α-Ga2O3 (R-3c) with Cl at 4.17% of the O positions and a dopant density of 2.6 × 10²¹ /cm³, regularly spaced neutral dopants, constrained to the pristine r2SCAN cell, no SO coupling; r2SCAN (remark: not checked against measurements); Fermi level above the conduction band edge (undoped host with as many electrons in jellium): 1.813 eV
c-boron nitride, Co interstitial migration, path: the lowest for long-range travel, charge +1; HSE06 (remark: not checked against measurements); migration barrier: 1.60 eV
a-In–Ga–Zn–O with cation ratio In:Ga:Zn = 3:1:1, 11 O atoms (those within 4 Å of the defect) at an O vacancy (charge +2; the missing O was bonded to 2 In and 1 Ga; nearest metals Ga at 1.7 Å, In at 2.1 Å, In at 2.3 Å, In at 3.2 Å and Ga at 3.3 Å); r2SCAN (remark: not checked against measurements; a learned potential made the glass; without the cell's charged background, about 0.2 eV higher per unit of positive charge); mean initial-state O 1s binding-energy shift (relative to the same atoms without the defect): 0.24 eV
Ti2AlN in P63/mmc, MAX-phase structure, in tension along [10-10], other stresses relaxed; r2SCAN; transverse strain (perpendicular to the load and to [-12-10], at 30% tensile strain): -7.3 %
reaction Ru(acac)2(CO)2* → Ru(CH3C(O)CHC(CH2)O)(acac)(CO)2* + H* on Ru(0001) precovered with 13.2 Al per nm², 1.59 nm² cell, acac: acetylacetonate; r²SCAN+rVV10//rev-vdW-DF2 (remark: the same calculation in rev-vdW-DF2 missed its lab check on clean surfaces' barriers; the surface itself rearranges; the search may have missed a lower arrangement of the layer); activation barrier from the adsorbed reactant: 1.59 eV
a-Si3N4 with 4.3 NH2/nm² and 4.3 NH/nm², etch step (*N)SiF3 + HCl(g) → *NH + SiClF3(g) (HCl breaking the last Si-N back bond; once the site has reacted with 2 HF), surface Si with pre-reaction bonds to F of 1.57, 1.58 and 1.59 Å and to N of 1.68 Å, of which the 1.68 Å one breaks, lateral cell area 1.16 nm²; transition-state theory on RPBE//r²SCAN+rVV10 (remark: r2SCAN+rVV10 missed its lab check on barriers; a higher saddle may lie on the way; its edge-sharing tetrahedra may be unusually reactive; one patch of a glass that a learned potential made; one site of one small amorphous model; the reference surface relaxed to a lower form; the surface is metastable, as it has a lower form); log10 of the rate of crossing the barrier in s⁻¹ (from the gas at 1 Torr, per free site, 250 °C): -24.0; log10 of the rate of crossing the barrier in s⁻¹ (from the gas at 1 Torr, per free site, 600 °C): -13.4
cubic gallium arsenide, vacancy–Si defect pair (V_As–Si_As), charge -1, spin 1/2, about C1 symmetry, nucleus: Ga with 3 As at 2.50 to 2.62 Å and 1 Ga at 2.90 Å, 3.58 Å from the atom with the most spin; HSE06 (remark: this charge is never the stable one; rough, as it's sensitive to the k-mesh; the isotropic part lacks core polarization); principal ⁶⁹Ga hyperfine value (smallest in size): 219 MHz; principal ⁶⁹Ga hyperfine value (middle in size): 226 MHz; principal ⁶⁹Ga hyperfine value (largest in size): 246 MHz
initially bare monoclinic HfO2(-111), then modified (O replaced by 2 Cl: 3.1 per nm²), recoil ejection of Hf from the surface, kick along the outward normal to the Hf atom, which has 5 Hf-O and 1 Hf-Cl bonds to the surface and lies 2.63 Å below the highest atom, 1.31 nm² cell at 0 K, one trajectory after a recoil of 22.56 eV, the departing fragment being the kicked atoms with any ligands that hung on them, less any that have broken away; r²SCAN molecular dynamics (remark: may be off, as the trajectory didn't conserve energy well); rise of the departing fragment (at 10.41 fs): 0.51 Å; rise of the departing fragment (at 22.27 fs): 1.04 Å; rise of the departing fragment (at 35.43 fs): 1.57 Å; rise of the departing fragment (at 47.62 fs): 2.01 Å; rise of the departing fragment (at 64.22 fs): 2.52 Å; rise of the departing fragment (at 85.56 fs): 3.04 Å
cubic InAs (indium arsenide) in F-43m, relaxed [100] tensile loading at a fixed hydrostatic pressure of −2 GPa, stress and strain measured from equilibrium at that pressure; r2SCAN; true tensile stress (at 1% tensile strain): 0.52 GPa; true tensile stress (at 2.5% tensile strain): 1.31 GPa; true tensile stress (at 5% tensile strain): 2.71 GPa; true tensile stress (at 7.5% tensile strain): 4.15 GPa; true tensile stress (at 10% tensile strain): 5.64 GPa; true tensile stress (at 12.5% tensile strain): 7.10 GPa
F⁻ attack on Si(OH)3-OH with Si–O bond breaking in aqueous medium, cluster-continuum, 1 added explicit waters, etchant at 1 M, addition–elimination via an adduct; DLPNO-CCSD(T)/CBS//B3LYP-D4 plus ωB97M-V/SMD solvation (remark: this method missed its lab check; with so few waters the separated reactants lie too high, so the etchant seems too reactive); Gibbs energy of the reactant complex relative to the separated reactants (25 °C): -14.3 kJ/mol; Gibbs energy of the first transition state relative to the separated reactants (Si-F forms, 25 °C): 1.6 kJ/mol; Gibbs energy of the intermediate relative to the separated reactants (adduct, 25 °C): -15.4 kJ/mol; Gibbs energy of the second transition state relative to the separated reactants (Si-O breaks and H transfer, 25 °C): 41.4 kJ/mol; Gibbs energy of the product complex relative to the separated reactants (25 °C): -8.2 kJ/mol
hydrogen-terminated Si(001)-2×1 surface, in-plane strain −1.5% (positive = tensile), neutral N atom on Si's site, lateral cell area of 2.29 nm²; r²SCAN+rVV10 (remark: this method missed its lab check; includes a rearrangement of the surface); segregation energy from the ninth atomic layer to the top atomic layer (negative if favourable): -0.71 eV; segregation energy from the ninth atomic layer to the third atomic layer (between the dimer rows) (negative if favourable): 0.27 eV; segregation energy from the ninth atomic layer to the third atomic layer (under a dimer row) (negative if favourable): -0.59 eV; segregation energy from the ninth atomic layer to the fourth atomic layer (between the dimer rows) (negative if favourable): 0.17 eV; segregation energy from the ninth atomic layer to the fourth atomic layer (under a dimer row) (negative if favourable): -0.25 eV; segregation energy from the ninth atomic layer to the sixth atomic layer (negative if favourable): 0.02 eV
α-cristobalite SiO2(101) with 4.9 single silanols per nm², band of the umbrella of CH3 bonded to Si (3 modes per cell) at the reacting site before the step O-SiMe3* + HfCl4 → O-HfCl3* + SiMe3Cl (earlier: SiMe3(NMe2) binds at O-H and loses NMe2 as HNMe2), 1.6 nm² cell; r²SCAN+rVV10 (remark: not checked against measurements); infrared intensity (per cell, field normal to the surface): 19 km/mol
zinc-blende InP in F-43m, P on In's site next to Si on In's site, charge +2, spin 1/2, about Cs symmetry, nucleus: In with 4 P at 2.54 to 2.63 Å, 6.7 Å from the atom with the most spin; DD-PBE0 on HSE06 geometries (remark: the isotropic part lacks core polarization); isotropic ¹¹⁵In hyperfine coupling a: 127 MHz; axial ¹¹⁵In hyperfine coupling b (A∥ = a + 2b): 12.2 MHz
pristine molybdenum (110) substrate, I atom (bonded to H, and to 2 Mo of the surface) of intact adsorbed HI, areal coverage of 0.89 per square nanometer; PBEsol ΔSCF on r²SCAN+rVV10 geometries (remark: its lab check passed, but had no case like this; at best metastable, as a reacted form is lower); core-level I 3d5/2 binding energy (from the Fermi level, calibrated to one measured line): 620.94 eV
β-PbF2 (111) surface, reaction Pb* + F* + HCl(g) → PbCl* + HF(g) at a top Pb atom (originally bonded to 7 F), A = 1.35 nm² per surface cell; r²SCAN+rVV10 (remark: not checked against measurements; may include a rearrangement of the surface); reaction energy of the ligand's uptake: -0.44 eV
HfO2/nitrided SiO2 on Si(001), Hf atom (bonded to 4 O at 1.95 to 2.16 Å and 1 N at 2.04 Å; 0.4 Å into the amorphous HfO2 from the SiO2/HfO2 interface nearest the channel's lower face) in a stack; r²SCAN ΔSCF on HSE06 geometries (remark: atoms' shifts narrowly missed their lab check; one small model of the interface; a final state kept from drawing electrons into an empty level; the frozen core made Hf's shifts 21% too large in test molecules); core-level Hf 4f binding-energy shift (relative to the mean line inside the amorphous HfO2): -0.61 eV